First-principles data

We ran ωB97M-V/SMD//B3LYP-D4 with no outer waters on [RuO(C3H2O4)(H2O)3] (solvent: water) (octahedral, triplet, ligand bound by 2 carboxyl O; ligand, in any protonation state: malonate) and found that its Ru–O(carboxyl) Wiberg bond index is 0.46, its Ru–O(oxo) Wiberg bond order is 1.63, its minimum Ru–water Wiberg bond order is 0.18 and its highest WBI among the Ru–H2O bonds is 0.28.